- C, sheet, +1.5% biaxial strain in its plane: DFT (PBE) (remark: doubtful) E_vac − E_F 4.61 eV
- TiSnSSe3, 2D slab: DFT (PBEsol) (remark: doubtful) E_vac − E_F 5.71 eV